{"formula": "monoclinic zirconia", "sg": "P2_1/c", "case": "zirconium–oxygen divacancy, charge -1, spin 1/2, on the O site with 3 Zr at a mean 2.09 Å, about C1 symmetry, nucleus: Zr with 7 O at 2.02 to 2.29 Å, 2.15 Å from the atom with the most spin", "xc": "DFT-HSE06", "remark": "this charge is never the stable one", "quadrupole coupling eQVzz/h of ⁹¹Zr [MHz]": -21.1, "field-gradient asymmetry η": 0.34, "net spin on the atom (in its Voronoi cell) [electrons]": -0.011, "net s spin on the atom (in its PAW sphere) [electrons]": -0.003, "net p spin on the atom (in its PAW sphere) [electrons]": -0.001, "net d spin on the atom (in its PAW sphere) [electrons]": -0.010}